Computed values

r²SCAN predicts that the (100) surface of Ag2ZnZr2F14 [C2/m] (ending in F (out of AgF3) over AgF2 (out of AgF3) and Zr) has an empty surface state depth below E_C of 0.34 eV and an average surface stress (f_xx + f_yy)/2 (positive in tension) of 0.0 N/m.

r²SCAN predicts that LiSrN (100) [P4_2/mmc] (terminated by half a plane of Li2N, with Sr2N beneath) has an empty surface state depth below E_C of 0.47 eV and an average surface stress (f_xx + f_yy)/2 (positive in tension) of 1.4 N/m.

r2SCAN+rVV10 gives ZnBeTe2 (110) [I-42d] (Te-terminated, with ZnBe beneath) an empty surface state depth below E_C of 0.15 eV and an average surface stress (f_xx + f_yy)/2 (positive in tension) of 0.4 N/m.

r2SCAN+U gives NiO (100) [Fm-3m] (NiO-terminated, with NiO beneath) an empty surface state depth below E_C of 0.49 eV and an average surface stress (f_xx + f_yy)/2 (positive in tension) of 3.6 N/m.

r²SCAN predicts that La4CuO7 (010) [C2/m] (La4CuO7-terminated, with La4CuO7 beneath) has an empty surface state depth below E_C of 0.20 eV and an average surface stress (f_xx + f_yy)/2 (positive in tension) of 1.1 N/m.

r²SCAN predicts that Rb2SrCr2O8 (01-18) [R-3m] (terminated by 2 O, with RbO beneath) has an empty surface state depth below E_C of 0.19 eV and an average surface stress (f_xx + f_yy)/2 (positive in tension) of 0.1 N/m.

r²SCAN predicts that the (011) surface of CuSO4 [Pnma] (ending in half a plane of CuO2 over O) has an empty surface state depth below E_C of 0.12 eV and an average surface stress (f_xx + f_yy)/2 (positive in tension) of -0.3 N/m.

r²SCAN predicts that LaCrSe3 (100) [Pnma] (Se-terminated, with La beneath) has an empty surface state depth below E_C of 0.14 eV and an average surface stress (f_xx + f_yy)/2 (positive in tension) of 0.8 N/m.

r²SCAN predicts that BeTe (110) [F-43m] (BeTe-terminated, with BeTe beneath) has an empty surface state depth below E_C of 0.37 eV and an average surface stress (f_xx + f_yy)/2 (positive in tension) of 0.3 N/m.

r²SCAN gives SrY2RhO6 (11-1) [P2_1/c] (O-terminated, with Y2O and O beneath) an empty surface state depth below E_C of 0.11 eV and an average surface stress (f_xx + f_yy)/2 (positive in tension) of 2.3 N/m.

r²SCAN predicts that Ba5Mo2N7 (010) [P-1] (Ba-terminated, with N beneath) (remark: The ionisation energy lies outside the usual range, so it may be wrong) has an empty surface state depth below E_C of 0.50 eV and an average surface stress (f_xx + f_yy)/2 (positive in tension) of -0.4 N/m.

r²SCAN predicts that Be2PN3 (110) [Cmc2_1] (BePN2-terminated, with BeN beneath) has an empty surface state depth below E_C of 1.55 eV and an average surface stress (f_xx + f_yy)/2 (positive in tension) of -1.6 N/m.

r2SCAN+U predicts that FeO (11-1) [C2/c] (O-terminated, with 2 Fe beneath) has an empty surface state depth below E_C of 0.49 eV and an average surface stress (f_xx + f_yy)/2 (positive in tension) of 0.3 N/m.

r²SCAN gives ilmenite-type MgGeO3 (0001) [R-3] (Mg-terminated, with 3 O beneath) an empty surface state depth below E_C of 0.12 eV and an average surface stress (f_xx + f_yy)/2 (positive in tension) of -2.0 N/m.

r²SCAN gives Ca3MgO4 (001) [Pmmm] (terminated by half a plane of CaO, with Ca beneath) an empty surface state depth below E_C of 1.32 eV and an average surface stress (f_xx + f_yy)/2 (positive in tension) of 1.5 N/m.

r2SCAN+U predicts that thortveitite-type Mn2P2O7 (11-1) (terminated by half a plane of O, with half a plane of O and P beneath) has an empty surface state depth below E_C of 0.30 eV and an average surface stress (f_xx + f_yy)/2 (positive in tension) of 2.3 N/m.

r2SCAN+rVV10 gives KP (001) [P2_12_12_1] (K-terminated, with P beneath) (remark: The ionisation energy lies outside the usual range, so it may be wrong) an empty surface state depth below E_C of 0.55 eV and an average surface stress (f_xx + f_yy)/2 (positive in tension) of 0.2 N/m.

r²SCAN predicts that Gd2HfO5 (001) [Cmcm] (Gd-terminated, with O beneath) has an empty surface state depth below E_C of 1.18 eV and an average surface stress (f_xx + f_yy)/2 (positive in tension) of 1.1 N/m.

r²SCAN predicts that Li2CoGeS4 (010) [Pc] (LiCoS2-terminated, with S beneath) has an empty surface state depth below E_C of 0.14 eV and an average surface stress (f_xx + f_yy)/2 (positive in tension) of 0.2 N/m.

r2SCAN+rVV10 predicts that Bi2OS2 (101) [P4/nmm] (BiS-terminated, with O beneath) has an empty surface state depth below E_C of 0.49 eV and an average surface stress (f_xx + f_yy)/2 (positive in tension) of 0.8 N/m.

r²SCAN gives Sr3ZnPtO6 (11-20) [R-3c] (terminated by 2 Sr, with 2 O beneath) an empty surface state depth below E_C of 0.73 eV and an average surface stress (f_xx + f_yy)/2 (positive in tension) of 1.2 N/m.

r²SCAN predicts that the (001) surface of La2Zn2O5 [Pnma] (ending in 2 O over O) has an empty surface state depth below E_C of 0.27 eV and an average surface stress (f_xx + f_yy)/2 (positive in tension) of -0.4 N/m.

r²SCAN gives Be2Sn2As3P (001) [C2] (terminated by half a plane of As, with Sn beneath) an empty surface state depth below E_C of 0.43 eV and an average surface stress (f_xx + f_yy)/2 (positive in tension) of 2.1 N/m.

r²SCAN predicts that Sr2CuAgAs2 (11-24) [P-6m2] (Sr2CuAgAs2-terminated, with Sr2CuAgAs2 beneath) has an empty surface state depth below E_C of 0.12 eV and an average surface stress (f_xx + f_yy)/2 (positive in tension) of 0.5 N/m.

r²SCAN predicts that Ge (100) (Ge-terminated, with Ge beneath) has an empty surface state depth below E_C of 0.27 eV and an average surface stress (f_xx + f_yy)/2 (positive in tension) of 0.4 N/m.

r²SCAN gives 2H-CuInO2 (10-12) [P6_3/mmc] (O-terminated, with CuO beneath) an empty surface state depth below E_C of 0.21 eV and an average surface stress (f_xx + f_yy)/2 (positive in tension) of 1.7 N/m.

r2SCAN+U gives FePtSbO6 (10-10) [P-31c] (terminated by PtO2 (out of PtSbO4), with SbO2 (out of PtSbO4) and Fe2O4 beneath) an empty surface state depth below E_C of 1.05 eV and an average surface stress (f_xx + f_yy)/2 (positive in tension) of -1.0 N/m.

r2SCAN+rVV10 gives Al2BiAs (001) [I-42d] (terminated by half a plane of Al, with BiAs beneath) an empty surface state depth below E_C of 0.33 eV and an average surface stress (f_xx + f_yy)/2 (positive in tension) of 0.3 N/m.

r²SCAN predicts that Be2TeSe (112) [P-4m2] (Be2TeSe-terminated, with Be2TeSe beneath) has an empty surface state depth below E_C of 0.13 eV and an average surface stress (f_xx + f_yy)/2 (positive in tension) of 0.5 N/m.

r²SCAN gives the (21-30) surface plane of bromellite (BeO) (BeO-terminated, with BeO beneath) an empty surface state depth below E_C of 1.78 eV and an average surface stress (f_xx + f_yy)/2 (positive in tension) of -0.8 N/m.

r2SCAN+rVV10 gives Ba4P2O (001) [Cmce] (terminated by half a plane of Ba, with Ba beneath) an empty surface state depth below E_C of 0.11 eV and an average surface stress (f_xx + f_yy)/2 (positive in tension) of -0.1 N/m.

r²SCAN gives the (01-11) surface of MgZn2N2 [P-3m1] (ending in N over MgZn2) an empty surface state depth below E_C of 0.20 eV and an average surface stress (f_xx + f_yy)/2 (positive in tension) of 0.7 N/m.